Simulation summary

Q: What does DFT-PBEsol give for the Σ3 [1-10] asymmetric tilt CSL boundary joining the (22-1) and (001) planes in diamond-cubic silicon (remark: from thin grains and few k-points, so it can be tenths of an eV off; the two grains' band edges are offset, which narrows the gap)?
A: The calculated band gap is 0.23 eV.

Task: estimate the hybrid DFT (HSE06) result for the Σ51 (551)[1-10] symmetric tilt grain boundary in diamond-cubic C (remark: from thin grains and few k-points, so it can be tenths of an eV off).
Answer: calculated band gap 4.69 eV, highest occupied level relative to the bulk valence band maximum -0.03 eV and lowest empty level relative to the bulk conduction band minimum -0.70 eV

Task: estimate the DFT (r2SCAN) result for the Σ17 (223)[1-10] symmetric tilt grain boundary in diamond-cubic Ge (remark: from thin grains and few k-points, so it can be tenths of an eV off; a lower structure may exist; may depend on the cell's size).
Answer: calculated band gap 0.47 eV